Simulation summary

formula; case; functional; remark; work function with the adsorbate [eV]
clean RuAl(110) surface; intact adsorbed Pt(MeCp)Me3, 1.00 nm⁻² coverage; r²SCAN on r²SCAN+rVV10 geometries; "partly dissociated, with a bond stretched by over 18%; at best metastable, as a reacted form is lower"; 3.90
clean cubic TaN(100) in a distorted geometry; reacted InMe3 (split into CH3In (on Ta) and 2 × CH3 (on Ta)), 0.65 nm⁻² coverage; r²SCAN on r²SCAN+rVV10 geometries; "the thin slab distorts; the surface is metastable, as it has a lower form; other products may be lower"; 3.29
bare Rh(111); reacted SiH2(NMe2)2 (split into C4H12N2Si (on Rh) and 2 × H (on Rh)), coverage 1.01 per nm²; r²SCAN on r²SCAN+rVV10 geometries; other products may be lower; 3.76
bare (111)-oriented copper surface; intact adsorbed InMe3, 1.14 nm⁻² coverage; r²SCAN on r²SCAN+rVV10 geometries; at best metastable, as a reacted form is lower; 4.72
bare Co(0001); reacted SiHCl3 (split into Cl2Si (on Co), H (on Co) and Cl (on Co)), coverage 1.19 per nm²; r²SCAN on r²SCAN+rVV10 geometries; other products may be lower; 5.10
bare NiSi(010), in the setting Pnma, whose b is the shortest axis; reacted ZnEt2 (split into C2H5Zn (on Ni and Si) and C2H5 (on Si)), coverage 0.44 per nm²; r²SCAN on r²SCAN+rVV10 geometries; "the thin slab distorts; the surface is metastable, as it has a lower form; other products may be lower"; 4.50
bare (0001)-oriented ruthenium surface; adsorbed product of the step H2O → OH* + H* (H2O dissociates at a bond to H), 0.99 nm⁻² coverage; r²SCAN on r²SCAN+rVV10 geometries; the product may have lower forms; 4.59
bare Ir(111); reacted N2O (split into N2 (on Ir) and O (on Ir)), coverage 0.98 per nm²; r²SCAN on r²SCAN+rVV10 geometries; other products may be lower; 5.56
clean NiAl(110) surface; intact adsorbed EtCOOH, 1.08 nm⁻² coverage; r²SCAN on r²SCAN+rVV10 geometries; -; 3.60
clean C54-TiSi2(001); intact adsorbed MgCp2, 0.64 nm⁻² coverage; r²SCAN on r²SCAN+rVV10 geometries; "the thin slab distorts; the surface is metastable, as it has a lower form; partly dissociated, with a bond stretched by over 18%"; 3.65
clean TiN(100) surface; intact adsorbed SiH(NMe2)3, 0.86 nm⁻² coverage; r²SCAN on r²SCAN+rVV10 geometries; -; 2.42
bare (110)-oriented molybdenum surface; reacted NF3 (split into N (on Mo) and 3 × F (on Mo)), 0.89 nm⁻² coverage; r²SCAN on r²SCAN+rVV10 geometries; other products may be lower; 4.76